We ran DFT (r2SCAN) on tetragonal KTa10Nb4S4 [P4/mmm, tetragonal] and found that its shear modulus is 35 GPa and its Young modulus is 91 GPa.
When H_i in rock salt vanadium carbide [Fm-3m, cubic] is calculated with DFT-PBEsol, the E_b of one added H atom is -1.60 eV, the effective volume of one added hydrogen atom is 3.0 Å3 and the net spin moment change of the simulation cell after inserting one hydrogen atom is 0.00 Bohr magnetons.
We ran hybrid DFT (HSE06) on wurtzite-derived Zn3MoN4 and found that its calculated lowest direct bandgap is 3.56 eV.
We ran DFT (r2SCAN) on CsRbGd2O4 [Pmmn] and found that its incompressibility is 82 GPa.